Simulation summary

With PBEsol, we obtain for the band of the bend of OH bonded to two Hf (the higher in wavenumber of 2 such; one mode per cell) at the reacting site before the step O-H* + O-MoO2Cl* → (O)2MoO2* + HCl (earlier: MoO2Cl2 binds at O-H and loses Cl as HCl) on hydroxylated monoclinic HfO2(001), with 7.6 bridging OH per nm² (1.1 nm² cell) (remark: not checked against measurements) an infrared intensity (per cell, field normal to the surface) of 0.1 km/mol.
Calculations on the band of the antisymmetric deformation of CH3 bonded to Pt (4 modes per cell) at the reacting site after the step Pt(MeCp)Me3 → Pt(MeCp)Me2* + Me* on p(2×2)-O on Ru(0001) at a quarter monolayer in hcp hollows (in-plane cell area of 1.0 nm²) with PBEsol (remark: not checked against measurements; the product may have lower forms) yield an infrared intensity (per cell, field normal to the surface) of 2.0 km/mol.
Calculations on the band of the bend of OH bonded to two Al (the 2nd highest in wavenumber of 3 such; one mode per cell) at the reacting site before the step O-H* + HfCl4 → O-HfCl3* + HCl on a-Al2O3 (7.2 OH/nm²) (in-plane cell area of 1.1 nm²) with r2SCAN+rVV10 (remark: not checked against measurements; one small patch, and a learned potential made the glass; other bonds also changed, which the equation doesn't show) yield an infrared intensity (per cell, field normal to the surface) of 51 km/mol.
Calculations on the band of the bend of OH bonded to Si (mixed with the rock of CH3 bonded to N; antisymmetric N-C stretch of CH3 bonded to N; the higher in wavenumber of 2 such; one mode per cell) at the reacting site before the step O-H* + O-SiMe2(NMe2)* → (O)2SiMe2* + HNMe2 (earlier: SiMe2(NMe2)2 binds at O-H and loses NMe2 as HNMe2) on amorphous SiO2 with 4.1 OH per nm² (1.5 nm² cell) with r2SCAN+rVV10 (remark: not checked against measurements; one small patch, and a learned potential made the glass) yield an infrared intensity (per cell, field normal to the surface) of 0.1 km/mol.
With PBEsol, we obtain for the band of the torsion of OH bonded to Ge (the higher in wavenumber of 2 such; one mode per cell) at the reacting site after the step O-H* + Hf(NEtMe)4 → O-Hf(NEtMe)3* + HNEtMe on fully passivated Ge(100)-2×1 with one OH on each dimer atom along one side of the row and one H on each along the other (in-plane cell area of 1.3 nm²) (remark: not checked against measurements; the product may have lower forms) an infrared intensity (per cell, field normal to the surface) of 0.0 km/mol.
With rev-vdW-DF2, we obtain for the band of the symmetric Mo-O stretch of O bonded to Mo (one mode per cell) at the reacting site after the step O-H* + MoO2Cl2 → O-MoO2Cl* + HCl on AlN(10-10), with one OH on each top Al and one H on each top N (0.9 nm² cell) (remark: not checked against measurements; the product may have lower forms) an infrared intensity (per cell, field normal to the surface) of 0.0 km/mol.
With r2SCAN+rVV10, we obtain for the band of the rock of CH3 bonded to C (mixed with the rock of CH3 bonded to N; the higher in wavenumber of 2 such; one mode per cell) at the reacting site after the step N-H* + Hf(NEtMe)4 → N-Hf(NEtMe)3* + HNEtMe on β-Si3N4(0001) with 6.0 NH2/nm² and 6.0 NH/nm² (in-plane cell area of 1.5 nm²) (remark: not checked against measurements; the product may have lower forms) an infrared intensity (per cell, field normal to the surface) of 0.0 km/mol.
Calculations on the band of the less bonded S-H stretch of hydrogen-bonded SH2 bonded to Zn (the lower in wavenumber of 2 such; one mode per cell) at the reacting site after the step S-H* + SiMe3(NMe2) → S-SiMe3* + HNMe2 on ZB ZnS(110) at a coverage of 1 H2S per top-layer Zn (2/3 as H2S*, 1/3 as SH* + H*) (in-plane cell area of 1.2 nm²) with r2SCAN+rVV10 (remark: not checked against measurements; the product may have lower forms) yield an infrared intensity (per cell, field normal to the surface) of 23 km/mol.
Calculations on the band of the Mo-O stretch of O bonded to Mo (one mode per cell) at the reacting site after the step MoO2Cl2 → MoO2Cl* + Cl* on bare anatase TiO2(101) surface (in-plane cell area of 1.2 nm²) with rev-vdW-DF2 (remark: not checked against measurements; the product may have lower forms) yield an infrared intensity (per cell, field normal to the surface) of 47 km/mol.
With PBEsol, we obtain for the band of the symmetric B-Cl stretch of Cl bonded to B (mixed with the motion of the slab's own bonds; Si-B stretch of B bonded to two Cl and Si; the lower in wavenumber of 2 such; one mode per cell) at the reacting site after the step BCl3(g) → BCl2* + Cl* (at two bonded surface atoms (bare Si and bare Si)) on otherwise H-covered Si(110) (1.3 nm² cell) (remark: not checked against measurements; the product may have lower forms; less sure, as it couples to atoms that were held; rough, from few k-points) an infrared intensity (per cell, summed over both in-plane directions) of 0.6 km/mol.
Calculations on the band of the bend of CH bonded to two C and Co (mixed with the bend of CH bonded to two C; the 2nd highest in wavenumber of 3 such; 2 modes per cell) at the reacting site after the step aniline → NHPh* + H* (aniline dissociates at a bond to H) on bare Co(0001) (0.8 nm² cell) with PBEsol (remark: not checked against measurements; the product may have lower forms) yield an infrared intensity (per cell, field normal to the surface) of 0.1 km/mol.
With rev-vdW-DF2, we obtain for the band of the antisymmetric C-H stretch of CH2 bonded to C and Ir (one mode per cell) at the reacting site after the step Ru(EtCp)2 → C14H17Ru* + H* (Ru(EtCp)2 dissociates at a C-H bond of an ethyl's CH3) on pristine Ir(111) (in-plane cell area of 1.0 nm²) (remark: not checked against measurements; the product may have lower forms) an infrared intensity (per cell, field normal to the surface) of 0.5 km/mol.
Calculations on the band of the Mo-C stretch of C bonded to three Mo, O and W (the lower in wavenumber of 2 such; one mode per cell) at the reacting site after the step W(CO)6 → W(CO)5* + CO* on pristine Mo(110) (in-plane cell area of 1.1 nm²) with PBEsol (remark: not checked against measurements; the product may have lower forms) yield an infrared intensity (per cell, field normal to the surface) of 0.9 km/mol.
Calculations on the band of the rock of NH2 bonded to Ga (the lower in wavenumber of 2 such; one mode per cell) at the reacting site after the step N-H* + HfCl4 → N-HfCl3* + HCl on NH2/H-terminated GaN(10-10) (one NH2 on each surface Ga, one H on each surface N) (in-plane cell area of 1.0 nm²) with PBEsol (remark: not checked against measurements; the product may have lower forms) yield an infrared intensity (per cell, field normal to the surface) of 0.1 km/mol.
Calculations on the band of the bend of OH bonded to two Zn (mixed with the bend of OH bonded to Ga; the higher in wavenumber of 2 such; one mode per cell) at the reacting site before the step O-H* + O-SiH2(NHtBu)* → (O)2SiH2* + tBuNH2 (earlier: SiH2(NHtBu)2 binds at O-H and loses NHtBu as tBuNH2) on a-InGaZnO4 (6.9 OH/nm²) (in-plane cell area of 1.2 nm²) with PBEsol (remark: not checked against measurements; one small patch, and a learned potential made the glass) yield an infrared intensity (per cell, field normal to the surface) of 0.0 km/mol.
Calculations on the band of the skeletal bend at C bonded to Ni, O and Rh (mixed with the skeletal bend at Ni bonded to three C and three Rh; skeletal bend at Rh bonded to C, Ni and 9 Rh; the higher in wavenumber of 2 such; 3 modes per cell) at the reacting site after the step Ni(CO)4 → Ni(CO)3* + CO* on pristine Rh(111) (in-plane cell area of 1.0 nm²) with rev-vdW-DF2 (remark: not checked against measurements; the product may have lower forms) yield an infrared intensity (per cell, field normal to the surface) of 2.1 km/mol.